Simulation summary

Crystal	Symmetry	Case	Functional	Result
RbRhS$_{2}$	R3m	at the lattice parameters of CsRhS$_{2}$	BEEF-vdW	elastic modulus C$_{33}$ 73.17 GPa; elastic modulus C$_{44}$ 18.44 GPa; Voigt-Reuss-Hill Poisson ratio ν$_{VRH}$ 0.246; longitudinal wave velocity of the polycrystalline aggregate 4.236 km/s; speed of sound (shear waves, polycrystal) 2.457 km/s; elastic-constant Debye temperature T$_{D}$ 284.2 K
Rb2NaBi	P63/mmc	-	HSE06	elastic modulus C$_{33}$ 18.57 GPa; elastic modulus C$_{44}$ 6.95 GPa; Voigt-Reuss-Hill Poisson ratio ν$_{VRH}$ 0.235; longitudinal wave velocity of the polycrystalline aggregate 2.407 km/s; speed of sound (shear waves, polycrystal) 1.416 km/s; elastic-constant Debye temperature T$_{D}$ 132.4 K
CaPd$_{4}$In$_{2}$Sn	R-3m	-	r2SCAN	elastic modulus C$_{33}$ 135.0 GPa; elastic modulus C$_{44}$ 20.65 GPa; Voigt-Reuss-Hill Poisson ratio ν$_{VRH}$ 0.373; longitudinal wave velocity of the polycrystalline aggregate 3.908 km/s; speed of sound (shear waves, polycrystal) 1.759 km/s; elastic-constant Debye temperature T$_{D}$ 223.5 K
TiNi$_{6}$Ge	P4/mmm	-	r2SCAN	elastic modulus C$_{33}$ 295.6 GPa; elastic modulus C$_{44}$ 134.1 GPa; Voigt-Reuss-Hill Poisson ratio ν$_{VRH}$ 0.298; longitudinal wave velocity of the polycrystalline aggregate 6.298 km/s; speed of sound (shear waves, polycrystal) 3.380 km/s; elastic-constant Debye temperature T$_{D}$ 502.2 K
HfTaAl	P6$_{3}$/mmc	-	WC	elastic modulus C$_{33}$ 348.9 GPa; elastic modulus C$_{44}$ 62.08 GPa; Voigt-Reuss-Hill Poisson ratio ν$_{VRH}$ 0.284; longitudinal wave velocity of the polycrystalline aggregate 4.654 km/s; speed of sound (shear waves, polycrystal) 2.557 km/s; elastic-constant Debye temperature T$_{D}$ 324.0 K
Hf$_{2}$Sn	I4/mmm	-	PBEsol	elastic modulus C$_{33}$ 189.4 GPa; elastic modulus C$_{44}$ 93.24 GPa; Voigt-Reuss-Hill Poisson ratio ν$_{VRH}$ 0.323
Ti3Mo3CN2	P31m	-	PBEsol	elastic modulus C$_{33}$ 448.8 GPa; elastic modulus C$_{44}$ 99.83 GPa; Voigt-Reuss-Hill Poisson ratio ν$_{VRH}$ 0.265; longitudinal wave velocity of the polycrystalline aggregate 7.641 km/s; speed of sound (shear waves, polycrystal) 4.320 km/s; elastic-constant Debye temperature T$_{D}$ 623.8 K
TaNbInSi	P-3m1	-	r2SCAN	elastic modulus C$_{33}$ 175.3 GPa; elastic modulus C$_{44}$ 114.7 GPa; Voigt-Reuss-Hill Poisson ratio ν$_{VRH}$ 0.297; longitudinal wave velocity of the polycrystalline aggregate 4.808 km/s; speed of sound (shear waves, polycrystal) 2.585 km/s; elastic-constant Debye temperature T$_{D}$ 321.1 K
Ba$_{2}$RuZnN	P4/mmm	-	HSE06	elastic modulus C$_{33}$ 283.7 GPa; elastic modulus C$_{44}$ 20.74 GPa; Voigt-Reuss-Hill Poisson ratio ν$_{VRH}$ 0.276; longitudinal wave velocity of the polycrystalline aggregate 4.077 km/s; speed of sound (shear waves, polycrystal) 2.267 km/s; elastic-constant Debye temperature T$_{D}$ 256.6 K
beta-RbCuC$_{2}$	-	-	HSE06	elastic modulus C$_{33}$ 272.1 GPa; elastic modulus C$_{44}$ 1.68 GPa; Voigt-Reuss-Hill Poisson ratio ν$_{VRH}$ 0.299
Cu$_{2}$AlInO$_{4}$	R-3m	-	CAM-B3LYP	elastic modulus C$_{33}$ 467.9 GPa; elastic modulus C$_{44}$ 27.83 GPa; Voigt-Reuss-Hill Poisson ratio ν$_{VRH}$ 0.349; longitudinal wave velocity of the polycrystalline aggregate 6.256 km/s; speed of sound (shear waves, polycrystal) 3.010 km/s; elastic-constant Debye temperature T$_{D}$ 441.5 K
InAl3N4	R3m	-	PBEsol	elastic modulus C$_{33}$ 397.2 GPa; elastic modulus C$_{44}$ 74.44 GPa; Voigt-Reuss-Hill Poisson ratio ν$_{VRH}$ 0.281; Vickers hardness (empirical model) 13.87 GPa; longitudinal wave velocity of the polycrystalline aggregate 8.209 km/s; speed of sound (shear waves, polycrystal) 4.527 km/s
UO$_{2}$H$_{2}$	R-3m	-	rVV10	elastic modulus C$_{33}$ 25.68 GPa; elastic modulus C$_{44}$ 9.03 GPa; Voigt-Reuss-Hill Poisson ratio ν$_{VRH}$ 0.249; longitudinal wave velocity of the polycrystalline aggregate 3.006 km/s; speed of sound (shear waves, polycrystal) 1.737 km/s; elastic-constant Debye temperature T$_{D}$ 233.5 K
ScPt$_{5}$As	P4/mmm	at the lattice parameters of ScPt$_{5}$P	HSE06	elastic modulus C$_{33}$ 389.2 GPa; elastic modulus C$_{44}$ 98.52 GPa; Voigt-Reuss-Hill Poisson ratio ν$_{VRH}$ 0.331; longitudinal wave velocity of the polycrystalline aggregate 4.848 km/s; speed of sound (shear waves, polycrystal) 2.435 km/s; elastic-constant Debye temperature T$_{D}$ 326.7 K
In$_{3}$Se$_{3}$S	R-3m	-	PBEsol	elastic modulus C$_{33}$ 86.84 GPa; elastic modulus C$_{44}$ 7.37 GPa; Voigt-Reuss-Hill Poisson ratio ν$_{VRH}$ 0.416; longitudinal wave velocity of the polycrystalline aggregate 3.475 km/s; speed of sound (shear waves, polycrystal) 1.314 km/s; elastic-constant Debye temperature T$_{D}$ 149.3 K
HfMn$_{2}$Cu	P4/mmm	-	PBEsol	elastic modulus C$_{33}$ 189.9 GPa; elastic modulus C$_{44}$ 76.34 GPa; largest on-site spin moment 2.412 Bohr magnetons
La$_{2}$PdNiSb$_{2}$	P-6m2	-	HSE06	elastic modulus C$_{33}$ 110.0 GPa; elastic modulus C$_{44}$ 40.56 GPa; Voigt-Reuss-Hill Poisson ratio ν$_{VRH}$ 0.305; longitudinal wave velocity of the polycrystalline aggregate 4.215 km/s; speed of sound (shear waves, polycrystal) 2.231 km/s; elastic-constant Debye temperature T$_{D}$ 255.6 K
Ca$_{2}$MgAuN	P4/mmm	at the lattice parameters of Ca$_{2}$MgZnN	SOGGA	elastic modulus C$_{33}$ 123.5 GPa; elastic modulus C$_{44}$ 33.30 GPa; Voigt-Reuss-Hill Poisson ratio ν$_{VRH}$ 0.255; longitudinal wave velocity of the polycrystalline aggregate 4.490 km/s; speed of sound (shear waves, polycrystal) 2.577 km/s; elastic-constant Debye temperature T$_{D}$ 314.2 K
TiNBr	R-3m	-	LDA	elastic modulus C$_{33}$ 51.63 GPa; elastic modulus C$_{44}$ 9.32 GPa; Voigt-Reuss-Hill Poisson ratio ν$_{VRH}$ 0.305
Mg$_{2}$Hg$_{2}$SSe$_{3}$	P3m1	-	HSE06	elastic modulus C$_{33}$ 83.80 GPa; elastic modulus C$_{44}$ 14.88 GPa; Voigt-Reuss-Hill Poisson ratio ν$_{VRH}$ 0.352; longitudinal wave velocity of the polycrystalline aggregate 3.674 km/s; speed of sound (shear waves, polycrystal) 1.755 km/s; elastic-constant Debye temperature T$_{D}$ 195.9 K
Ti2S	P63/mmc	-	r2SCAN	elastic modulus C$_{33}$ 293.3 GPa; elastic modulus C$_{44}$ 98.09 GPa; Voigt-Reuss-Hill Poisson ratio ν$_{VRH}$ 0.271; longitudinal wave velocity of the polycrystalline aggregate 7.216 km/s; speed of sound (shear waves, polycrystal) 4.046 km/s; elastic-constant Debye temperature T$_{D}$ 531.4 K
Hf2S3Te	P3m1	-	rev-vdW-DF2	elastic modulus C$_{33}$ 44.01 GPa; elastic modulus C$_{44}$ 12.05 GPa; Voigt-Reuss-Hill Poisson ratio ν$_{VRH}$ 0.230
Ag$_{8}$Ge	I4/mmm	at the lattice parameters of Pd$_{8}$Ge	PBEsol	elastic modulus C$_{33}$ 275.5 GPa; elastic modulus C$_{44}$ 84.64 GPa; Voigt-Reuss-Hill Poisson ratio ν$_{VRH}$ 0.397; longitudinal wave velocity of the polycrystalline aggregate 5.094 km/s; speed of sound (shear waves, polycrystal) 2.106 km/s; elastic-constant Debye temperature T$_{D}$ 291.1 K
NbIr2Al5	I4/mmm	on the lattice of NbNi2Al5	HSE06	elastic modulus C$_{33}$ 338.5 GPa; elastic modulus C$_{44}$ 143.7 GPa; Voigt-Reuss-Hill Poisson ratio ν$_{VRH}$ 0.246; longitudinal wave velocity of the polycrystalline aggregate 6.715 km/s; speed of sound (shear waves, polycrystal) 3.895 km/s; elastic-constant Debye temperature T$_{D}$ 536.4 K